DFT-PBEsol gives Bi_Mn in In₂MnS₂Se₂ [Cm, #8] (substitution level 1/4) a ΔE_sub of 0.87 eV.